When AlSr$_{2}$O$_{3}$H (I4mm) (under 6 GPa pressure) is calculated with r2SCAN+rVV10, the calculated E$_{g}$^dir is 5.000 eV.
We ran rev-vdW-DF2 on SnNa$_{2}$MgTe$_{4}$ (I-4) (cell parameters taken from MgAg$_{2}$SnTe$_{4}$) and found that its calculated E$_{g}$^dir is 1.519 eV.
We ran evGW0@r2SCAN on TiAs$_{2}$O$_{6}$F$_{2}$ (P-3) and found that its calculated E$_{g}$^dir is 6.173 eV.
We ran DSH+SOC on fluorite-type strontium bromide and found that its calculated E$_{g}$^dir is 7.146 eV.
When Cd$_{2}$Pb$_{2}$S$_{3}$Se (R-3m) is calculated with HSE06, the calculated E$_{g}$^dir is 1.409 eV.
When Ca$_{2}$LiSbO (P4/mmm) is calculated with CAM-B3LYP, the calculated E$_{g}$^dir is 3.566 eV.
We ran B3PW91 on Al$_{3}$GaNAs$_{3}$ (P3m1) and found that its calculated E$_{g}$^dir is 0.577 eV.
We ran EV93 on ordered Si$_{0.5}$Ge$_{0.5}$ (P-3m1) and found that its calculated E$_{g}$^dir is 0.473 eV.
We ran HSE12+SOC on Pb$_{2}$Sn$_{2}$SeTe$_{3}$ (R3m) (remark: doubtful: the gap is so narrow that the bands may be crossed or inverted) and found that its calculated E$_{g}$^dir is 0.163 eV.
We ran HSE06 on TlCd$_{2}$PN$_{4}$ (Pmn2$_{1}$) and found that its calculated E$_{g}$^dir is 0.881 eV and its direction-averaged hole mass m$_{h}$ (harmonic mean) is 1.009 mₑ.
We ran GW (G₀W₀@HSE06) on TiBaAs$_{2}$O$_{8}$ (C2/m) and found that its calculated E$_{g}$^dir is 5.670 eV.
We ran PBEsol on magnesium sulfate (I-4) (+1% strain applied along the [001] axis) and found that its calculated E$_{g}$^dir is 5.654 eV.
When In$_{2}$AlRbI$_{6}$ (R3) is calculated with r2SCAN, the calculated E$_{g}$^dir is 2.225 eV.
We ran HSE06 on ordered Sc$_{0.5}$In$_{0.5}$N (Pmmm) and found that its calculated E$_{g}$^dir is 2.428 eV.
When CsRb2KH4 (P4/mmm) (-1.5% biaxial strain in the (001) plane) is calculated with HSE06, the calculated E$_{g}$^dir is 3.162 eV, the E(ε) − E(0) is 1.176 meV per atom and the average in-plane stress (σ$_{xx}$ + σ$_{yy}$)/2 (tensile > 0) is -0.466 GPa.
When In$_{3}$ZnAsTe$_{4}$ (P1) (cell parameters taken from ZnIn$_{3}$AsSe$_{4}$) is calculated with HSE06, the calculated E$_{g}$^dir is 1.687 eV.